First-principles data

- short-circuited CoSi2/o-Hf0.5Zr0.5O2/CoSi2 heterostructure (polar Pca2_1 phase, Si-terminated electrodes, all layers (001)-oriented), 8 cation planes thick, ordered alloy, fluorite-type CoSi2 strained to fit the film, abrupt single-domain model, polarization counted from cubic fluorite, with 1/2 N added for each outermost cation at its top interface, polarized away from the top interface, planes counted from the interface that the polarization points away from: r2SCAN+rVV10 (remark: not checked against measurements; the electrode is strained by up to 5.1%) density of states at the Fermi level in cation plane 1 0.023 per eV per cation, density of states at the Fermi level in cation plane 2 0.0019 per eV per cation, density of states at the Fermi level in cation plane 3 0.00011 per eV per cation, density of states at the Fermi level in cation plane 4 1.6e-05 per eV per cation, density of states at the Fermi level in cation plane 5 4e-05 per eV per cation, density of states at the Fermi level in cation plane 6 0.00055 per eV per cation
- a shorted capacitor of wurtzite Al0.67Sc0.33N (0001) between Mo(110) electrodes, 8 cation planes thick, ordered alloy with zigzag chains of the rarer cation, bcc Mo strained to fit the film, abrupt single-domain model, with W in place of the metal of the electrode's first plane at its top interface, polarized toward the top interface, planes counted from the interface that the polarization points away from: r2SCAN+rVV10 (remark: not checked against measurements) density of states at the Fermi level in cation plane 1 0.035 per eV per cation, density of states at the Fermi level in cation plane 2 0.0038 per eV per cation, density of states at the Fermi level in cation plane 3 0.00047 per eV per cation, density of states at the Fermi level in cation plane 4 7.6e-05 per eV per cation, density of states at the Fermi level in cation plane 5 0.00022 per eV per cation, density of states at the Fermi level in cation plane 6 0.0010 per eV per cation
- (001)-oriented polar orthorhombic Hf0.5Zr0.5O2 (space group Pca2_1) between short-circuited (110)-oriented molybdenum electrodes, 8 cation monolayers, chemically ordered alloy, epitaxially strained bcc Mo, ideal abrupt monodomain, nonpolar reference cubic fluorite, P up from the bottom to the top electrode, single interstitial O between cation planes 5 and 6 (from the bottom), one per 79 Å² of cell area, charge-neutral, planes counted from the interface P points away from (the bottom): r2SCAN+rVV10 (remark: not checked against measurements; the added atom left the layer that it was put in; the defect may be spread over several sites) density of states at the Fermi level in cation plane 1 0.087 per eV per cation, density of states at the Fermi level in cation plane 2 0.0041 per eV per cation, density of states at the Fermi level in cation plane 3 0.00022 per eV per cation, density of states at the Fermi level in cation plane 4 1.8e-05 per eV per cation, density of states at the Fermi level in cation plane 5 4e-05 per eV per cation, density of states at the Fermi level in cation plane 6 0.00049 per eV per cation
- shorted thin-film capacitor of wurtzite-structured Al0.67Sc0.33N(0001) with Ru-terminated RuAl(001) as top and bottom electrodes, 8 cation planes thick, ordered alloy with zigzag chains of the rarer cation, CsCl-type RuAl strained to fit the film, abrupt single-domain model, polarized from bottom to top, with one N moved from the film's outermost layer into the electrode at the top interface, one per 83 Å², neutral cell, planes counted from the interface that the polarization points away from: r2SCAN+rVV10 (remark: not checked against measurements; the electrode is strained by up to 5.5%) density of states at the Fermi level in cation plane 1 0.040 per eV per cation, density of states at the Fermi level in cation plane 2 0.0048 per eV per cation, density of states at the Fermi level in cation plane 3 0.00051 per eV per cation, density of states at the Fermi level in cation plane 4 0.00012 per eV per cation, density of states at the Fermi level in cation plane 5 0.00022 per eV per cation, density of states at the Fermi level in cation plane 6 0.0012 per eV per cation